Calculated properties

We ran WC on RuRh2Pt [I-4m2] and found that its density of states within about 0.2 eV of the Fermi level is 1.211 states/eV per atom and its mean Fermi velocity is 4.399 10⁵ m/s.
When L21 FeCo2Ge (uniaxial strain ∥ [110]: +1.2%) is calculated with WC, the density of states within about 0.2 eV of the Fermi level is 1.145 states/eV per atom, the mean Fermi velocity is 2.084 10⁵ m/s, the spin polarisation near the Fermi level is -66.33 % and the largest spin moment on one atom is 2.812 μB.
We ran LDA on Hf4CuGa [I422] (fixed Ta4CuGa cell) and found that its density of states within about 0.2 eV of the Fermi level is 1.050 states/eV per atom.
We ran SCAN on LaScNi2Sn2 [P-3m1] and found that its density of states within about 0.2 eV of the Fermi level is 0.405 states/eV per atom.
We ran r²SCAN on Sr3InO [Pm-3m] ((001)-plane biaxial strain: -1%) and found that its density of states within about 0.2 eV of the Fermi level is 0.830 states/eV per atom, its Drude plasma energy (mean over directions) is 3.036 eV, its Drude plasma energy (in the basal plane) is 3.123 eV, its Drude plasma energy (along c) is 2.854 eV, its resistivity times mean free path, ρλ (mean over directions) is 22.09 10⁻¹⁶ Ω m² and its resistivity times mean free path, ρλ (in the basal plane) is 20.33 10⁻¹⁶ Ω m².
We ran HSE12s on Hf3ZrSn2 [P-4m2] ((001)-plane biaxial strain: -1.5%) and found that its density of states within about 0.2 eV of the Fermi level is 0.570 states/eV per atom, its energy relative to the unstrained cell is 3.898 meV/atom and its mean in-plane stress, positive in tension is -2.175 GPa.
We ran r2SCAN-L on TaVGa [Imma] (+0.5% biaxial strain in the (100) plane) and found that its density of states within about 0.2 eV of the Fermi level is 0.725 states/eV per atom.
We ran r²SCAN on HfZrSe3Te [P3m1] and found that its density of states within about 0.2 eV of the Fermi level is 0.134 states/eV per atom.
When ScPd4Au [F-43m] is calculated with HSE, the density of states within about 0.2 eV of the Fermi level is 0.431 states/eV per atom.
We ran vdW-DF2 on TaNb3Ni2 [Amm2] ((100)-plane biaxial strain: -2.4%) and found that its density of states within about 0.2 eV of the Fermi level is 0.824 states/eV per atom.
When PtAgCu2 [Fm-3m] is calculated with HSE, the density of states within about 0.2 eV of the Fermi level is 0.201 states/eV per atom and the mean Fermi velocity is 11.05 10⁵ m/s.
We ran HSE12s on LiSe8 [C2] and found that its density of states within about 0.2 eV of the Fermi level is 0.224 states/eV per atom.
We ran LDA (VWN) on LaNiRuSn2 [I-4m2] and found that its density of states within about 0.2 eV of the Fermi level is 0.852 states/eV per atom.
We ran LDA on CaIr2SiGe [I4mm] (under biaxial strain of +2% in the (100) plane, other dimensions fixed) and found that its density of states within about 0.2 eV of the Fermi level is 0.278 states/eV per atom, its energy relative to the unstrained cell is 13.87 meV/atom and its mean in-plane stress, positive in tension is 6.234 GPa.
When CdCuOS [P4/nmm] ((100)-plane biaxial strain: -1.5%) is calculated with optB88-vdW, the density of states within about 0.2 eV of the Fermi level is 0.366 states/eV per atom and the mean in-plane stress, positive in tension is -0.833 GPa.
We ran WC on CaScTaAu2 [I-4m2] and found that its density of states within about 0.2 eV of the Fermi level is 1.244 states/eV per atom.
When Sc3Ru2Au [P4/mmm] is calculated with HSE, the density of states within about 0.2 eV of the Fermi level is 0.353 states/eV per atom.
We ran HISS on RhSn2 [Fm-3m] ((001)-plane biaxial strain: -2%) and found that its density of states within about 0.2 eV of the Fermi level is 0.277 states/eV per atom, its mean Fermi velocity is 10.61 10⁵ m/s, its energy relative to the unstrained cell is 9.323 meV/atom and its mean in-plane stress, positive in tension is -3.349 GPa.
We ran rVV10 on Ge2In2STe4 [P-3m1] and found that its density of states within about 0.2 eV of the Fermi level is 0.269 states/eV per atom.
When Pb2FeNbO6 [P4/mmm] is calculated with mBEEF, the density of states within about 0.2 eV of the Fermi level is 0.111 states/eV per atom, the spin polarisation near the Fermi level is -64.36 % and the largest spin moment on one atom is 4.111 μB. Experimentally, PbFe0.5Nb0.5O3 (alloy, rhombohedral perovskite, R3) has an ordered moment of 0.8 μB (polycrystal, for Fe, 77 K, neutron diffraction).
When MgLaPt2Zn2 [P-3m1] is calculated with rSCAN, the density of states within about 0.2 eV of the Fermi level is 0.352 states/eV per atom.
We ran r2SCAN+SOC on HfZr2MoN4 [P3m1] and found that its density of states within about 0.2 eV of the Fermi level is 0.516 states/eV per atom.
We ran HSE12s on VPd [P4/mmm] and found that its density of states within about 0.2 eV of the Fermi level is 0.672 states/eV per atom and its mean Fermi velocity is 5.312 10⁵ m/s.
We ran WC on Ta5W [P4/mmm] and found that its density of states within about 0.2 eV of the Fermi level is 1.125 states/eV per atom.
When Hf3Pd [P4/mmm] is calculated with LAK, the density of states within about 0.2 eV of the Fermi level is 1.090 states/eV per atom and the mean Fermi velocity is 2.624 10⁵ m/s.
When Cu3Au-type TiIr3 ((001)-plane biaxial strain: +1%) is calculated with LDA, the density of states within about 0.2 eV of the Fermi level is 0.652 states/eV per atom, the mean Fermi velocity is 5.068 10⁵ m/s, the energy relative to the unstrained cell is 4.062 meV/atom and the mean in-plane stress, positive in tension is 4.664 GPa.
When NbS [P-6m2] ((10-10)-plane biaxial strain: -1%) is calculated with MS-B86bl, the density of states within about 0.2 eV of the Fermi level is 0.599 states/eV per atom, the mean Fermi velocity is 5.898 10⁵ m/s, the energy relative to the unstrained cell is 3.696 meV/atom and the mean in-plane stress, positive in tension is -3.621 GPa.
When TiPt2In [Fm-3m] is calculated with r2SCAN+rVV10, the density of states within about 0.2 eV of the Fermi level is 0.737 states/eV per atom and the mean Fermi velocity is 4.368 10⁵ m/s.
We ran WC on RuPt5 [Cmmm] and found that its density of states within about 0.2 eV of the Fermi level is 1.568 states/eV per atom.
When Al5N3As2 [Cm] is calculated with GGA-PBEsol, the density of states within about 0.2 eV of the Fermi level is 0.089 states/eV per atom.
We ran r2SCAN+SOC on AuPdSn [P4/nmm] and found that its density of states within about 0.2 eV of the Fermi level is 0.441 states/eV per atom.
We ran GGA-PBEsol on Ge9C [R3m] (uniaxial strain ∥ [0001]: -1.6%) and found that its density of states within about 0.2 eV of the Fermi level is 0.080 states/eV per atom, its energy relative to the unstrained cell is 2.725 meV/atom and its uniaxial stress, positive in tension is -2.632 GPa.